Simulation summary

crystal	space group	functional	remark	result
trigonal MnAg2F6	P-3	r2SCAN+U	-	ω_max 648 cm⁻¹; highest long-wavelength LO phonon frequency ωLO 618 cm⁻¹; mean phonon frequency 253 cm⁻¹; Debye temperature θD from the average phonon frequency 485 K; largest gap in the vibrational density of states (VDOS) 123 cm⁻¹; zero-point energy 47.0 meV per atom
MnPt4	I4/m	r²SCAN	-	ω_max 204 cm⁻¹; mean phonon frequency 126 cm⁻¹; Debye temperature θD from the average phonon frequency 242 K; largest gap in the vibrational density of states (VDOS) 0 cm⁻¹; zero-point energy 23.5 meV per atom; cv at 298 K 0.144 J/g·K
rhombohedral WTaAgO6	R3	r²SCAN	-	ω_max 998 cm⁻¹; mean phonon frequency 339 cm⁻¹; Debye temperature θD from the average phonon frequency 650 K; largest gap in the vibrational density of states (VDOS) 158 cm⁻¹; zero-point energy 63.0 meV per atom; cv at 298 K 0.308 J/g·K
rhombohedral In2Zn3Se6	R3	r2SCAN+rVV10	-	ω_max 251 cm⁻¹; highest long-wavelength LO phonon frequency ωLO 251 cm⁻¹; mean phonon frequency 145 cm⁻¹; Debye temperature θD from the average phonon frequency 277 K; largest gap in the vibrational density of states (VDOS) 19 cm⁻¹; zero-point energy 26.9 meV per atom
KRuO4	I41/a	r²SCAN	may be too low, without LO-TO splitting	ω_max 924 cm⁻¹
orthorhombic MnLaN2	Pmmn	r²SCAN	-	ω_max 734 cm⁻¹; highest long-wavelength LO phonon frequency ωLO 672 cm⁻¹; mean phonon frequency 298 cm⁻¹; Debye temperature θD from the average phonon frequency 572 K; largest gap in the vibrational density of states (VDOS) 0 cm⁻¹; zero-point energy 55.5 meV per atom
monoclinic Cr2CaSe4	P2/m	r²SCAN	-	ω_max 285 cm⁻¹; highest long-wavelength LO phonon frequency ωLO 284 cm⁻¹; mean phonon frequency 171 cm⁻¹; Debye temperature θD from the average phonon frequency 328 K; largest gap in the vibrational density of states (VDOS) 0 cm⁻¹; zero-point energy 31.8 meV per atom
CuMgO2	I41/amd	r²SCAN	-	ω_max 623 cm⁻¹; highest long-wavelength LO phonon frequency ωLO 623 cm⁻¹; mean phonon frequency 341 cm⁻¹; Debye temperature θD from the average phonon frequency 654 K; largest gap in the vibrational density of states (VDOS) 0 cm⁻¹; zero-point energy 63.4 meV per atom